First-principles data

Formula, Symmetry, Case, Method, Calculated band gap [eV], experimental value
orthorhombic MgAgCu, Imma, -1% [010] uniaxial strain, PW91, 0.00, -
NbMoTe4, P-6m2, -3% uniaxial strain along [11-20], rVV10, 0.00, -
monoclinic Na3Li3Cl4I2, P2/m, "+3% (100) biaxial strain, out-of-plane dimension fixed", PBEsol+D3(BJ), 2.82, -
wurtzite AlN, P63mc, -, DFT (r2SCAN), 4.94, "band gap = 6.2 eV (wurtzite, 300 K, direct)"